DFT-PBEsol gives KNa2SbSe3S (space group #8) a transverse speed of sound in a polycrystal of 1.676 km/s and an elastic Debye temperature of 184.7 K.

DFT-PBEsol gives CdCuOS (space group #129) a bulk modulus of 70 GPa.

HISS predicts that PtAu2Cu (space group #65) (remark: without LO-TO splitting) has a highest zone-center phonon of 195 cm⁻¹.

TASK gives K2TlInCl8 (space group #82) (remark: doubtful) a hole mass (harmonic mean over directions) of 3.391 m_e.

DFT-PBEsol predicts that Hf2TiSb (space group P4/mmm) has a formation energy of -0.33 eV per atom.

DFT-PBEsol gives ε-Ag3Sn (space group #59) (under uniaxial strain of -1.5% in the [010] direction) (remark: without LO-TO splitting) a highest zone-center phonon of 162 cm⁻¹.

optB88-vdW gives NbAuAl2 (space group P4/mmm) (remark: without LO-TO splitting) a highest zone-center phonon of 309 cm⁻¹.

PET-OMAD-S (machine-learned potential) predicts that cubic inverse perovskite Ba3SnN has a volume of 33.0 Å³ per atom.

DFT-PBEsol gives Ca2MgTe2S (space group #71) a mean electronic relative permittivity of 6.675 and a long-wavelength refractive index (mean over directions) of 2.584.

DFT-PBEsol predicts that Nb3Co4Zn (space group R-3m) has an elastic constant C13 of 149.7 GPa, an elastic constant C33 of 308.4 GPa, an elastic constant C44 of 18.90 GPa, a largest spin moment on one atom of 1.191 μB, a Poisson's ratio (Hill average) of 0.412 and a longitudinal speed of sound in a polycrystal of 5.326 km/s.

DFT-PBEsol gives TlAlPAs (space group #160) (remark: without LO-TO splitting) a highest zone-center phonon of 423 cm⁻¹.

DFT (r2SCAN) predicts that Mg3Ni2Pd4Sb3 (space group #44) has a density of 8.357 g/cm³, a mean distance to the nearest neighbour of 2.718 Å, a lattice constant a of 4.508 Å, a lattice constant b of 13.49 Å, a lattice constant c of 6.413 Å and a mean distance from Pd to its 8 nearest neighbours of 2.777 Å.

DFT (r2SCAN) predicts that ScZrSnC (space group P-3m1) has a formation energy of -0.88 eV per atom.

r2SCAN+D3(BJ)-ATM predicts that Zn2SnSe4 (space group #82) has a hole mass (harmonic mean over directions) of 0.314 m_e.

DFT (r2SCAN) predicts that LaY3Sb2Se2 (space group Pm) (-1% biaxial strain in the (100) plane) has a longest distance from Sb to its first shell of neighbours of 3.139 Å and a strain normal to the (100) plane of 1.017 %.

hybrid DFT (HSE06) gives ordered Cs0.5K0.5InPb (space group #99) (+1.12% shear deformation between [100] and [001]) (remark: without LO-TO splitting) a highest zone-center phonon of 125 cm⁻¹.

SevenNet-l3i5+D3(BJ) (machine-learned potential) predicts that NaSr2AsO (space group #123) has a bulk modulus of 49 GPa.

DFT-PBEsol predicts that 4H-zinc sulfide (space group #186) (under biaxial strain of +3.6% in the (0001) plane) has a calculated band gap of 1.78 eV. In experiments on unstrained ZnS (4H, P63mc), the band gap is 3.85 eV.

SevenNet-l3i5 (machine-learned potential) gives ordered Mg0.5Zn0.5Ge0.5Si0.5P2 (space group #82) an elastic constant C44 of 37.76 GPa, a highest zone-centre vibration of the computed cell of 422.7 cm⁻¹, a Poisson's ratio (Hill average) of 0.318, a longitudinal speed of sound in a polycrystal of 5.918 km/s, a transverse speed of sound in a polycrystal of 3.059 km/s and an elastic Debye temperature of 369.6 K.

PET-MAD-S 1.6 (machine-learned potential) gives wurtzite zinc oxide (under biaxial strain of -1.5% in the (10-10) plane) an energy relative to the unstrained cell of 2.878 meV/atom and a mean in-plane stress, positive in tension of -2.635 GPa.

PET-OMAD-S (machine-learned potential) predicts that Ge3HfO8 (space group #12) has a bulk modulus of 222 GPa.

r2SCAN+rVV10 gives Ca3Al2Te6 (space group #146) a volume of 37.3 Å³ per atom.

GW (G₀W₀@PBEsol) predicts that TlPF6 (thallium hexafluorophosphate) (space group #166) has a calculated band gap of 9.52 eV.

DFT (LDA) predicts that B3GaP4 (space group #156) (remark: without LO-TO splitting) has a highest zone-center phonon of 763 cm⁻¹.